Calculated properties

Crystal & Symmetry & Case & Method & Remark & Result \\
\hline
lithium stannate & Cmmm & +2.4% uniaxial deformation along [100] & rigid-ion Morse (force field) & - & cell volume per atom 10.5 A^3/atom \\
rhombohedral Cs2 Nb1 O6 Ta1 & R3m & - & PET-OMAD-S (machine-learned potential) & without LO-TO splitting & highest optical phonon frequency at Γ 817 cm^-1 \\
ZrWS2Te2 & P3m1 & at 4 GPa & r2SCAN+rVV10 & - & lowest optical phonon frequency at Γ (imaginary shown as negative) 31.03 cm^-1 \\
Ti$_4$SnS$_5$Se$_5$ & P3m1 & - & rVV10 & - & heat of formation -1.06 eV per atom \\
Rb$_2$YScS$_4$ & P$\bar{3}$m1 & - & PET-OMat-S (machine-learned potential) & - & B$_0$ 45 GPa \\
Ta2Nb2Pt & Cm & +3.6% uniaxial strain along [010], other dimensions held & SevenNet-l3i5 (machine-learned potential) & - & energy difference ΔE with respect to the unstrained lattice 18.63 meV atom⁻¹; axial stress under uniaxial loading (tensile positive) 8.877 GPa \\
YZrSnC & P-3m1 & on the lattice of ScZrSnC & GGA-PBEsol & - & electronic DOS in a window of about ±0.2 eV centered on the Fermi energy 0.353 states/eV per atom \\
In$_6$P$_4$SbAs & Cm & +3% equibiaxial strain in (010), other strain components zero & r²SCAN & without LO-TO splitting & highest optical phonon frequency at Γ 295 cm^-1 \\
AcAgOSe & P4/nmm & - & WC & - & conduction-band effective mass 0.16 m0 \\
ZnAlPS & R3m & +2% biaxial strain in the (10-10) plane, other dimensions held & r²SCAN & - & energy difference ΔE with respect to the unstrained lattice 9.491 meV atom⁻¹; ⟨σ$_∥$⟩ (tension positive) 3.732 GPa \\
ordered Cd$_{0.25}$Hg$_{0.25}$Zn$_{0.5}$Se & P3m1 & +6.75% shear deformation between [11$\bar{2}$0] and [1$\bar{1}$00] & r²SCAN & - & energy difference ΔE with respect to the unstrained lattice 6.697 meV atom⁻¹; shear stress τ 1.228 GPa \\
Pb3HgS4 & P4/mmm & - & HSE & - & lowest optical phonon frequency at Γ (imaginary shown as negative) -65.17 cm^-1 \\